Calculated properties

Calculations on an individual H atom on the (100) surface of Cu with transition-state theory on RPBE with r2SCAN+rVV10's prefactor (remark: the same calculation in r2SCAN+rVV10 missed its lab check on barriers; only a scale, as the barrier is under 3 kT) yield a k_hop per path along the easiest direction (T = 100 °C) of 1.6e+11 s⁻¹, a k_hop per path along the easiest direction (T = 250 °C) of 4.8e+11 s⁻¹ and a k_hop per path along the easiest direction (T = 400 °C) of 8.7e+11 s⁻¹.